Simulation summary

1. Cu1 Hg3 S4 (No. 31): DFT-r2SCAN average Bader charge of Cu 0.65 e, average Bader charge of Hg 0.58 e, average Bader charge of S -0.60 e
2. Fr2 Rb1 Ta1 Te4 (No. 121): r²SCAN+rVV10 average Bader charge of Fr 0.77 e, average Bader charge of Rb 0.80 e, average Bader charge of Ta 1.48 e, average Bader charge of Te -0.96 e
3. Cm2Ti2O5S2 (No. 139): DFT-r2SCAN ⟨q_Bader⟩(Cm) 1.97 e, average Bader charge of Ti 2.32 e, average Bader charge of O -1.22 e, average Bader charge of S -1.23 e
4. Ir3 P4 Rh1 Y2 (No. 115): DFT-r2SCAN average Bader charge of Y 1.80 e, average Bader charge of Rh -0.30 e, average Bader charge of Ir -0.76 e, average Bader charge of P -0.25 e
5. Ca6CuGa5 (Cmmm): DFT-r2SCAN average Bader charge of Ca 1.30 e, average Bader charge of Cu -1.20 e, average Bader charge of Ga -1.32 e
6. Ag1 Cl6 Hg2 Tl1 (No. 15): r²SCAN+rVV10 average Bader charge of Tl 0.78 e, average Bader charge of Ag 0.60 e, average Bader charge of Hg 0.90 e, average Bader charge of Cl -0.53 e
7. Au12 La2 Pd5 (No. 166): DFT-r2SCAN average Bader charge of La 1.80 e, average Bader charge of Pd -0.09 e, average Bader charge of Au -0.27 e
8. Ca3 Fe2 O12 W2 (No. 160): r²SCAN+U average Bader charge of Ca 1.65 e, average Bader charge of Fe 1.99 e, average Bader charge of W 3.22 e, average Bader charge of O -1.28 e
9. Al2 Cr1 Fe2 Mn2 W1 (No. 115): DFT-r2SCAN average Bader charge of W -0.50 e, average Bader charge of Cr 0.29 e, average Bader charge of Mn -0.26 e, average Bader charge of Fe -0.65 e, average Bader charge of Al 1.01 e
10. ordered Zr0.5Ti0.5Nb2 (No. 10): DFT-r2SCAN average Bader charge of Zr 0.73 e, average Bader charge of Ti 0.85 e, average Bader charge of Nb -0.40 e
11. Al4 Ir2 La1 Rh1 (No. 166): DFT-r2SCAN average Bader charge of La 1.39 e, average Bader charge of Rh -1.76 e, average Bader charge of Ir -3.28 e, average Bader charge of Al 1.74 e
12. Au1 Pt1 (No. 65): DFT-r2SCAN average Bader charge of Pt -0.06 e, average Bader charge of Au 0.06 e
13. Cu5 Pd5 Sr2 (No. 47): DFT-r2SCAN average Bader charge of Sr 1.38 e, average Bader charge of Pd -0.52 e, average Bader charge of Cu -0.04 e
14. ordered Ta0.4375Nb0.5625 (No. 221): DFT-r2SCAN average Bader charge of Ta -0.12 e, average Bader charge of Nb 0.09 e
15. Ca2AsP (P3m1): r²SCAN+rVV10 average Bader charge of Ca 1.42 e, average Bader charge of As -1.34 e, average Bader charge of P -1.49 e
16. Nb3 O12 Sr4 V1 (No. 229): r²SCAN+U average Bader charge of Sr 1.64 e, average Bader charge of Nb 2.66 e, average Bader charge of V 1.77 e, average Bader charge of O -1.36 e
17. ZnC2O4 (P21/c): DFT-r2SCAN average Bader charge of Zn 1.43 e, average Bader charge of C 1.78 e, average Bader charge of O -1.25 e
18. Pd1 Rh1 Zn4 (No. 12): DFT-r2SCAN average Bader charge of Rh -0.67 e, average Bader charge of Pd -0.61 e, average Bader charge of Zn 0.32 e
19. C5 K2 N8 O9 (No. 2): DFT-r2SCAN average Bader charge of K 0.91 e, average Bader charge of C 0.98 e, average Bader charge of O -0.54 e, average Bader charge of N -0.23 e
20. Bi1 Cu1 Eu1 (No. 194): r²SCAN+rVV10 average Bader charge of Eu 1.31 e, average Bader charge of Cu -0.28 e, average Bader charge of Bi -1.03 e
21. Ag2 Au1 Mn1 (No. 119): DFT-r2SCAN average Bader charge of Mn 0.93 e, average Bader charge of Ag -0.11 e, average Bader charge of Au -0.72 e
22. C11H15ClN2O2 (P21/m): r²SCAN+rVV10 average Bader charge of C 0.12 e, average Bader charge of H 0.07 e, average Bader charge of O -0.53 e, average Bader charge of N -0.51 e, average Bader charge of Cl -0.26 e
23. Pt7 Sr2 (No. 166): DFT-r2SCAN average Bader charge of Sr 1.43 e, average Bader charge of Pt -0.41 e
24. C13H15Cl2NO (No. 4): r²SCAN+rVV10 average Bader charge of C 0.14 e, average Bader charge of H 0.08 e, average Bader charge of O -1.26 e, average Bader charge of N -1.30 e, average Bader charge of Cl -0.22 e
25. Ba2 In1 O4 (No. 139): DFT-r2SCAN average Bader charge of Ba 1.56 e, average Bader charge of In 1.94 e, average Bader charge of O -1.27 e
26. YPtAu (I4mm): DFT-r2SCAN average Bader charge of Y 1.80 e, average Bader charge of Pt -1.06 e, average Bader charge of Au -0.74 e
27. Mo9 Ta1 (No. 11): DFT-r2SCAN average Bader charge of Ta 0.61 e, average Bader charge of Mo -0.07 e
28. C14H18N2O5 (No. 2): r²SCAN+rVV10 average Bader charge of C 0.38 e, average Bader charge of H 0.20 e, average Bader charge of O -1.24 e, average Bader charge of N -1.33 e
29. Al1 Au4 (No. 198): DFT-r2SCAN average Bader charge of Au -0.49 e, average Bader charge of Al 1.98 e
30. Au1 Rh4 Sn3 Sr2 (No. 115): DFT-r2SCAN average Bader charge of Sr 1.43 e, average Bader charge of Rh -0.79 e, average Bader charge of Au -0.60 e, average Bader charge of Sn 0.29 e
31. Ir1 Rh4 Ti5 (No. 123): DFT-r2SCAN average Bader charge of Ti 1.45 e, average Bader charge of Rh -1.41 e, average Bader charge of Ir -1.59 e
32. FrY(SeO4)2 (P-3): DFT-r2SCAN average Bader charge of Fr 0.94 e, average Bader charge of Y 2.37 e, average Bader charge of Se 3.03 e, average Bader charge of O -1.17 e